DFT results

SOGGA predicts that the (11-20) VHfCr2N4 surface (space group R3m) (7.6 Å film) has a work function φ of 3.73 eV.

PBEsol predicts that the (11-20) Cu2LaSrSb2 surface (space group P-3m1) (4.4 Å film) has a work function φ of 3.29 eV.

HSE06 predicts that the (100) surface of CaMg2Cu2 (space group I4/mmm) (6.2 Å film) has a work function φ of 3.44 eV.

PBEsol predicts that the (110) Al2NiIr2Ru3 surface (space group P4/mmm) (9.6 Å film) has a work function φ of 5.05 eV.